Computed values

Crystal; Case; Functional; Remark; Total adsorption energy of both molecules before reaction, negative if bound [eV]; Reaction energy from the separated reactants to the separated products [eV]; Reaction energy before product desorption, relative to the separated reactants [eV]; Desorption energy of the volatile product [eV]
Ge(100)-(2×1) slab, one SH plus one H per dimer, every SH on the same row side; etch step (*Ge)2(*GeH)Ge(SH) + HF(g) + HF(g) → (*Ge)2GeF(SH) + *GeH2 + HF(g) (HF breaking the Ge-Ge dimer bond, with a second HF as the proton's relay), starting bond lengths at the Ge site: S 2.26, Ge 2.45, Ge 2.46, Ge 2.50 Å, 1.28 nm² cell; RPBE//r²SCAN+rVV10; not checked against measurements; -0.23; 0.22; 0.07; 0.14